DFT results

Compound, Space group, Case, Theory, Result
TiAu4, Pnma, +1.5% biaxial strain in the (001) plane, MACE-MPA-0 (machine-learned potential), cell volume per atom 17.7 Å³ per atom
monoclinic C26H20N2O4Se4, C2/c, using the C26H20N2O4S4 cell parameters, HSE06+D3(BJ), calculated electronic band gap 1.45 eV